DFT results

Na2AgSn (space group F-43m) was studied in r²SCAN, where its heat of formation equals -0.17 eV/atom.
Within r²SCAN, LaY5Mo2O12 (space group P1) is found to have a heat of formation of -3.31 eV/atom.